First-principles data

The etch step *La + *OH + HBr(g) → *La-Br + H2O(g) (HBr turning OH into H2O) on hydroxylated hexagonal La2O3(0001), with 10.0 OH per nm² (1.20 nm² cell) was studied in ωB97M-V//r2SCAN+rVV10 (remark: not checked against measurements; a better way to the gas may need less; a higher saddle may lie on the way; a lower path may exist; the saddle covers only a later part of the step; the saddle may be that of another motion; the surface has many forms, and lower ones may exist; the surface is metastable, as it has a lower form), where its effective activation energy E_a,eff (largest uphill climb from any state to a later one, desorption included) equals 0.86 eV.

Within rev-vdW-DF2//r2SCAN+rVV10, the etch step *RhF + *F → RhF2(g) (the Rh is an adatom, and takes F from the terrace) on Rh(111) bearing 9.1 terrace F per nm² (0.99 nm² cell) (remark: not checked against measurements; another form of the site takes a further ligand with no barrier; its electronic state is in doubt; r2SCAN+rVV10's magnetism here may be an artefact; the open-shell product is less sure) is found to have an effective activation energy E_a,eff (largest uphill climb from any state to a later one, desorption included) of 2.29 eV.

Within RPBE//r2SCAN+rVV10, the reaction O-H* + GaEt3 → O-GaEt2* + C2H6 (first ligand exchange) on hydroxylated monoclinic-phase HfO2 (-111), OH site density 2.3 per nm² terminal plus 2.3 per nm² bridging (1.31 nm² cell) (remark: r2SCAN+rVV10 missed its lab check on barriers; a higher saddle may lie on the way; includes a rearrangement after desorption; other bonds change too) is found to have a maximum uphill energy along the full pathway through desorption, from any state to any later one of 0.92 eV.

B diffusion away from the bulk at the Si-terminated CoSi2(111) surface (2.0 B atoms/nm², from its most stable site up to 2.58 Å deep to that on the surface) was studied in rev-vdW-DF2 (remark: not checked against measurements; the thin clean slab is slightly more stable with its upper planes slid; metastable, as a structure with a displaced host atom lies over 1 eV lower), where its overall ΔE‡ (no ZPE correction) equals 0.37 eV, its zero-point energy correction to the barrier equals -0.02 eV and its frequency prefactor evaluated at 300 °C equals 7.2e+12 s⁻¹.

out-diffusion of nitrogen at the (0001) face of ruthenium (the most weakly bound atom of an adsorbed layer of 5.2 N atoms/nm² (3 per cell), with the others left on the surface, from its most stable site 2.15 to 4.3 Å deep to that up to 2.15 Å deep) was studied in BEEF-vdW on rescaled rev-vdW-DF2 geometries (remark: not checked against measurements), where its overall ΔE‡ (no ZPE correction) equals 1.23 eV.

Within rev-vdW-DF2, outward diffusion of O at the Si-terminated TaSi2(10-12) surface (the most weakly bound atom of an adsorbed layer of 4.9 O atoms/nm² (5 per cell), with the others left on the surface, from its most stable site up to 2.15 Å deep to that on the surface) (remark: not checked against measurements; the saddle leads to a state with a displaced host atom) is found to have an overall ΔE‡ (no ZPE correction) of 0.52 eV, a zero-point energy correction to the barrier of -0.04 eV and a frequency prefactor evaluated at 300 °C of 9.6e+12 s⁻¹.

Within rev-vdW-DF2, outward hydrogen transport at the TiSi2(111) surface (C54 phase, Si termination) (axes a < b < c, the most weakly bound atom of an adsorbed layer of 10.3 H atoms/nm² (7 per cell), with the others left on the surface, from its most stable site 2.15 to 4.3 Å deep to that up to 2.15 Å deep) (remark: not checked against measurements; the clean surface is partly reconstructed; the shallow and deep sites lie at nearly one depth; the layer reconstructs the surface, and other reconstructions may be lower) is found to have an overall ΔE‡ (no ZPE correction) of 0.10 eV, a zero-point energy correction to the barrier of -0.02 eV and a frequency prefactor evaluated at 300 °C of 9.8e+12 s⁻¹.

Within rev-vdW-DF2//r2SCAN+rVV10, the etch step *CoBr + *Br → CoBr2(g) (the Co is an adatom, and takes Br from the terrace) on Co(0001) with 1.2 Br per nm² on its terrace (0.84 nm² cell) (remark: not checked against measurements; a higher saddle may lie on the way; the open-shell product is less sure; the saddle may be that of another motion) is found to have an effective activation energy E_a,eff (largest uphill climb from any state to a later one, desorption included) of 3.39 eV.

Within r2SCAN+rVV10, the etch step (*Ge)SiF3 + F(g) → *Ge• + SiF4(g) (F• breaking the last Si-Ge back bond, from the Si side; once the site has reacted with 2 F2; Ge in place of two of the site's Si neighbours) on Si(100)-(2×1), with one F on each dimer atom (1.18 nm² cell) (remark: this method missed its lab check on barriers; no saddle was found; other bonds change too; semilocal DFT tends to lower or remove radicals' barriers) is found to have an effective activation energy E_a,eff (largest uphill climb from any state to a later one, desorption included) of 0.52 eV.

Within RPBE//r2SCAN+rVV10, the etch step (*Ge)(*GeCl)(*Si)SiCl → the surface without it + SiCl2(g) (SiCl2 leaving, with its neighbour's Cl) on Si0.5Ge0.5(100)-(2×1), with one Cl on each dimer atom (1.22 nm² cell) (remark: r2SCAN+rVV10 missed its lab check on barriers; a lower path may exist; for the first to leave a perfect terrace; one random arrangement of the alloy; other bonds change too; the products lie above the transition state; the saddle covers only part of the step) is found to have an effective activation energy E_a,eff (largest uphill climb from any state to a later one, desorption included) of 2.80 eV.

penetration of atomic boron into the silicon-terminated (112) surface of tetragonal-phase MoSi2 (1.2 B atoms/nm², from its most stable site on the surface to that up to 2.15 Å deep) was studied in RPBE on rescaled rev-vdW-DF2 geometries (remark: not checked against measurements), where its overall ΔE‡ (no ZPE correction) equals 0.24 eV.

C migration toward the interior of iridium at its stepped (211) surface (1.4 C atoms/nm², from its most stable site on the surface to that up to 2.15 Å deep) was studied in rev-vdW-DF2, where its overall ΔE‡ (no ZPE correction) equals 1.23 eV, its zero-point energy correction to the barrier equals -0.02 eV and its frequency prefactor evaluated at 300 °C equals 8.2e+12 s⁻¹.

Within RPBE on rescaled rev-vdW-DF2 geometries, H diffusion toward the bulk at the Si-terminated IrSi(011) surface (axes b < a < c, 1.3 H atoms/nm², from its most stable site on the surface to that up to 2.15 Å deep) (remark: not checked against measurements) is found to have an overall ΔE‡ (no ZPE correction) of 1.37 eV.

inward migration of nitrogen at the Ni/Si-terminated (111) surface of NiSi (axes b < a < c, the most weakly bound atom of an adsorbed layer of 5.2 N atoms/nm² (4 per cell), with the others left on the surface, from its most stable site on the surface to that up to 2.15 Å deep) was studied in rev-vdW-DF2 (remark: not checked against measurements; the layer reconstructs the surface, and other reconstructions may be lower), where its overall ΔE‡ (no ZPE correction) equals 2.13 eV, its zero-point energy correction to the barrier equals -0.02 eV and its frequency prefactor evaluated at 300 °C equals 7.7e+12 s⁻¹.

O diffusion away from the bulk at the Al-terminated Al3Ta(110) surface (1.4 O atoms/nm², from its most stable site up to 2.15 Å deep to that on the surface) was studied in rev-vdW-DF2 (remark: not checked against measurements), where its overall ΔE‡ (no ZPE correction) equals 0.61 eV, its zero-point energy correction to the barrier equals -0.02 eV and its frequency prefactor evaluated at 300 °C equals 7e+12 s⁻¹.

diffusion of subsurface O toward the Al-terminated θ-CuAl2(001) surface (the most weakly bound atom of an adsorbed layer of 5.5 O atoms/nm² (4 per cell), with the others left on the surface, from its most stable site up to 2.15 Å deep to that on the surface) was studied in r2SCAN+rVV10 on rescaled rev-vdW-DF2 geometries (remark: not checked against measurements), where its overall ΔE‡ (no ZPE correction) equals 1.03 eV.

Within HSE06-D3(BJ)//r2SCAN+rVV10 with a CCSD(T) cluster correction, the reaction O-SiH(NMe2)2* + OH → O-Si(NMe2)2* + H2O (hydrogen abstraction by a radical; following O-H* + SiH(NMe2)3 → O-SiH(NMe2)2* + HNMe2; the grafted Si is bonded to one O of the surface) on α-cristobalite SiO2(101) with 4.9 single silanols per nm² (1.63 nm² cell) (remark: not checked against measurements; no saddle was found) is found to have a maximum rise in energy from any state to a later one on the full reaction and desorption profile of 0.17 eV.

out-diffusion of hydrogen at the (110) face of molybdenum (the most weakly bound atom of an adsorbed layer of 14.3 H atoms/nm² (8 per cell), with the others left on the surface, from its most stable site 2.15 to 4.3 Å deep to that up to 2.15 Å deep) was studied in rev-vdW-DF2 (remark: not checked against measurements), where its overall ΔE‡ (no ZPE correction) equals 0.27 eV, its zero-point energy correction to the barrier equals -0.04 eV and its frequency prefactor evaluated at 300 °C equals 1.1e+13 s⁻¹.

Within HSE06-D3(BJ)//r2SCAN+rVV10, the reaction NH2* + aniline → NHPh* + NH3 (surface group's replacement) on AlN(10-10) terminated by Al–NH2 and N–H groups (one per surface Al and N, respectively) (0.93 nm² cell) (remark: not checked against measurements; a lower path may exist; includes a rearrangement after desorption) is found to have a maximum rise in energy from any state to a later one on the full reaction and desorption profile of 1.57 eV.

out-diffusion of oxygen at the (110) face of copper (1.8 O atoms/nm², from its most stable site up to 2.15 Å deep to that on the surface) was studied in RPBE on rescaled rev-vdW-DF2 geometries, where its overall ΔE‡ (no ZPE correction) equals 0.39 eV.

Within r2SCAN+rVV10, the etch step *TiF + *F → TiF2(g) (the Ti is an adatom, and takes F from the terrace) on Ti(0001) bearing 0.8 terrace F per nm² (1.19 nm² cell) (remark: not checked against measurements; a higher saddle may lie on the way; r2SCAN+rVV10's magnetism here may be an artefact; the open-shell product is less sure) is found to have an effective activation energy E_a,eff (largest uphill climb from any state to a later one, desorption included) of 4.27 eV.

outward diffusion of H at the Si-terminated tetragonal WSi2(112) surface (1.2 H atoms/nm², from its most stable site up to 2.15 Å deep to that on the surface) was studied in rev-vdW-DF2 (remark: not checked against measurements), where its overall ΔE‡ (no ZPE correction) equals 0.52 eV, its zero-point energy correction to the barrier equals -0.05 eV and its frequency prefactor evaluated at 300 °C equals 1.3e+13 s⁻¹.

inward migration of carbon at the Al/Rh-terminated (110) surface of RhAl (1.3 C atoms/nm², from its most stable site on the surface to that up to 2.15 Å deep) was studied in RPBE on rescaled rev-vdW-DF2 geometries (remark: not checked against measurements; a lower route may have been missed), where its overall ΔE‡ (no ZPE correction) equals 1.16 eV.

Within RPBE//r2SCAN+rVV10, the ligand transfer F* + SiCl(CH3)3 → Cl* + SiF(CH3)3, which hands Cl to a top La atom (originally bonded to 9 F) on LaF3 (0001) surface (1.33 nm² cell) (remark: r2SCAN+rVV10 missed its lab check on barriers; includes a rearrangement after desorption) is found to have an effective activation energy E_a,eff (largest uphill climb from any state to a later one, desorption included) of 1.51 eV.

The reaction O-H* + Hf(NMe2)4 → O-Hf(NMe2)3* + HNMe2 (first ligand exchange) on Ge(100)-(2×1):OH,H with one OH and one H per dimer and the OH groups aligned along one side of the row (1.28 nm² cell) was studied in RPBE//r2SCAN+rVV10 (remark: r2SCAN+rVV10 missed its lab check on barriers; no saddle was found; the barrier from the intact adsorbed state is unknown), where its maximum uphill energy along the full pathway through desorption, from any state to any later one equals 0.08 eV.

Within rev-vdW-DF2//r2SCAN+rVV10, the etch step *ReO + *O → ReO2(g) (the Re is an adatom, and takes O from the terrace) on Re(0001) with 8.6 O per nm² on its terrace (1.05 nm² cell) (remark: not checked against measurements; the open-shell product is less sure) is found to have an effective activation energy E_a,eff (largest uphill climb from any state to a later one, desorption included) of 5.07 eV.

The etch step *Al + *OH + HF(g) + NH3(g) → *Al-F + H2O(g) + NH3(g) (HF turning OH into H2O, with NH3 as the proton's relay) on α-Al2O3(0001) (hydroxylated, 15.3 μ-OH nm⁻²) (1.37 nm² cell) was studied in r2SCAN+rVV10 (remark: not checked against measurements; a better way to the gas may need less; a lower path may exist; a surface atom is also pulled from its site), where its effective activation energy E_a,eff (largest uphill climb from any state to a later one, desorption included) equals 3.03 eV.

inward diffusion of N at the Si-terminated NiSi2(111) surface (2.0 N atoms/nm², from its most stable site on the surface to that up to 2.58 Å deep) was studied in rev-vdW-DF2 (remark: not checked against measurements), where its overall ΔE‡ (no ZPE correction) equals 1.11 eV, its zero-point energy correction to the barrier equals -0.01 eV and its frequency prefactor evaluated at 300 °C equals 5.7e+12 s⁻¹.

The etch step *NbOCl + *Cl → NbOCl2(g) (the Nb is an adatom, and takes Cl from the terrace) on Nb(110) bearing 3.3 terrace Cl per nm² (1.23 nm² cell) was studied in rev-vdW-DF2//r2SCAN+rVV10 (remark: not checked against measurements; the open-shell product is less sure), where its effective activation energy E_a,eff (largest uphill climb from any state to a later one, desorption included) equals 5.33 eV.

Within RPBE//r2SCAN+rVV10, the etch step (*C)3SiH + OH(g) → (*C)3Si• + H2O(g) (OH• taking H) on 4H-SiC(0001) surface with each topmost Si atom terminated by one H atom (0.98 nm² cell) (remark: r2SCAN+rVV10 missed its lab check on barriers; a lower path may exist; no saddle was found; on the hexagonally stacked one of this polytype's two terraces; semilocal DFT tends to lower or remove radicals' barriers) is found to have a largest forward energy span between any two states of the reaction profile, including desorption of 0.00 eV.

Within rev-vdW-DF2, near-surface diffusion of atomic O into the Ta(110) slab (1.6 O atoms/nm², from its most stable site on the surface to that up to 2.15 Å deep) is found to have an overall ΔE‡ (no ZPE correction) of 1.99 eV, a zero-point energy correction to the barrier of -0.01 eV and a frequency prefactor evaluated at 300 °C of 6e+12 s⁻¹.

The etch step *Ti + *OH + HBr(g) → *Ti-Br + H2O(g) (HBr turning OH into H2O; once the site has reacted with 1 HBr) on adsorbate-free rutile-type TiO2(110) (1.15 nm² cell) was studied in r2SCAN+rVV10 (remark: not checked against measurements; a better way to the gas may need less; no saddle was found; sensitive to the slab's thickness), where its effective activation energy E_a,eff (largest uphill climb from any state to a later one, desorption included) equals 1.97 eV.